Simulation summary

Task: estimate the r2SCAN result for the (112) face of Co₂RhGa₄ (space group I4/mmm, #139).
Answer: workfunction 4.54 eV

Task: estimate the LDA+U, by the generalised Bloch theorem result for CoFe₂In₃AlO₁₀ (space group R3m, #160).
Answer: spin-spiral period from the generalized Bloch theorem 10 Å

Task: estimate the r2SCAN+U result for MnFeF₅ (space group C2/c, #15).
Answer: maximum on-site magnetic moment 4.13 Bohr magnetons, saturation magnetization 0.00 T and magnetic energy difference ΔE = E_other − EFM (lowest-energy other order) -83 meV per magnetic atom

Q: What does r2SCAN+U give for Nb2VO5 (space group P21)?
A: The net magnetization is 0.00 Bohr magnetons per atom.

Task: estimate the r2SCAN result for Rb₃Fe₂GaO₆ (space group P2₁, #4).
Answer: bulk modulus K 59 GPa

Q: What does r2SCAN give for the (211) face of cubic Laves phase ZrNi₂ (NSP calculation) (remark: perhaps lowered by a distortion)?
A: The surface energy σ is 2.13 J/m².

Q: What does r2SCAN+rVV10 give for Li2HgSnTe4 (space group Pmn21)?
A: The density ρ is 5.37 g/cc, the energy above the lowest-energy combination of other phases is 6 meV/atom and the cohesive energy per atom is 2.71 eV/atom.

Q: What does r2SCAN give for CaAuGaO₄ (space group R3m, #160)?
A: The net magnetization is 0.00 Bohr magnetons per atom.

Q: What does r2SCAN+U give for LiCuVF₇ (space group C2/c, #15)?
A: The theoretical Eg is 1.12 eV.

Q: What does r2SCAN give for SrIr5Ge3 (space group Pnma)?
A: The E_form is -0.42 eV/atom.

Task: estimate the r2SCANh result for Cd₂(SeO₃)(SeO₄) (space group Cm, #8).
Answer: net magnetization 0.00 Bohr magnetons per atom

Task: estimate the RPBE result for CaBe₂P₂ (space group P3̄m1, #164) (compare: elements).
Answer: V_RPBE 16.46 Å³/atom and RPBE formation energy -0.720 eV/atom

Q: What does r2SCAN give for BaLa₂SnTe₂ (space group Pmmn, #59)?
A: The shear elastic modulus is 25 GPa and the modulus of elasticity in tension is 62 GPa.

Q: What does r2SCAN+rVV10 give for CuSn3As5 (space group C2/c)?
A: The theoretical Eg is 0.00 eV.

Q: What does PBEsol give for NaCa₃Mn₈Si₈ (space group P4/mmm, #123)?
A: The density ρ is 4.34 g/cc, the energy above the lowest-energy combination of other phases is 154 meV/atom and the density of states at the Fermi energy is 0.44 per eV per atom.

Q: What does r2SCAN+U give for Mg₃Pd₅Ti₃O₁₉ (space group P1̄, #2)?
A: The bulk modulus K is 190 GPa.

Task: estimate the r2SCAN+rVV10 result for Fr₂SrCdAt₆ (space group P3̄m1, #164).
Answer: density ρ 6.54 g/cc and energy above the lowest-energy combination of other phases 12 meV/atom

Q: What does r2SCAN give for W₂Si (space group I4/mcm, #140)?
A: The net magnetization is 0.00 Bohr magnetons per atom.

Q: What does r2SCAN give for GaZr₃N₅ (space group P2₁/c, #14)?
A: The theoretical Eg is 1.69 eV.

Q: What does r2SCAN give for Re₂Si₃ (space group I4/mmm, #139)?
A: The net magnetization is 0.00 Bohr magnetons per atom.

Q: What does r2SCAN give for Cu₆Sn (space group R3̄, #148)?
A: The E_form is 0.04 eV/atom.

Q: What does PBEsol give for LaYCo₂Ru₂ (space group Imm2, #44)?
A: The E_form is -0.13 eV/atom.

Task: estimate the r2SCAN result for the (101) face of Nb₄WMo₂Bi (space group Pmmm, #47).
Answer: surface energy σ 2.23 J/m²

Q: What does r2SCAN give for La2ZrTi4N8 (space group I4/mmm)?
A: The density ρ is 5.90 g/cc, the cohesive energy per atom is 6.39 eV/atom and the density of states at the Fermi energy is 0.266 per eV per atom.